First-principles data

Formula & Symmetry & Case & Method & Density of states within about 0.4 eV of the Fermi energy [states/eV per atom] \\
\hline
Al$_4$Ga$_3$CuBa$_2$ & P$\bar{4}$m2, #115 & neutral Ba vacancy (V$_{Ba}$), 30-site supercell & HSE06 hybrid DFT & 0.323 \\